DFT results

ordered HfSi0.5Ge0.5 (No. 47); DFT (PBEsol); heat of formation -0.53 eV/atom
Sc4NO3 (No. 221); SevenNet-l3i5 (machine-learned potential); heat of formation -2.70 eV/atom
PtHfS4 (No. 12); vdW-DF-cx; heat of formation -1.18 eV/atom
AlFeCo (No. 107); DFT-LDA (remark: doubtful: it includes the strain energy of another functional's geometry); heat of formation -0.31 eV/atom